At the GGA-PBEsol level, Co3Si (P6_3/mmc, hexagonal) shows a calculated band gap of 0.00 eV. Measurements on Co3Si (phase not stated) find a band gap of 0 eV (metallic, no gap).